Simulation summary

| Formula | Space group | System | Theory | Cell volume per atom [A^3/atom] |
|---|---|---|---|---|
| MoCr3Al2C2 | P3m1 | - | DFT (PBEsol) | 11.4 |
| Ta3Zn | Pm-3n | - | OFR2 | 16.8 |
| ZrTi3Te8 | R-3m | - | r2SCAN+D3(BJ) | 29.0 |
| MgWMn2B4 | Pmmm | - | DFT (r2SCAN) | 9.6 |
| Zn2Cd2SSeTe2 | Amm2 | -2.4% biaxial strain in the (001) plane | MACE-MPA-0+D3(BJ) (machine-learned potential) | 27.1 |
| K2InAsI6 | R3 | - | DFT (PBEsol) | 41.1 |
| Mn4GeC2As | P-6m2 | - | MACE-MPA-0 (machine-learned potential) | 11.3 |
| CaLaAuGa | P4_2/mmc | - | DFT (PBEsol) | 24.6 |